According to r2SCAN, Mn₄GeSe₈ (space group R3̄m) has an incompressibility of 39 GPa.
At the r2SCAN level, CePdZn (space group Pnma) shows a magnetization M of 0.39 Bohr magnetons per atom.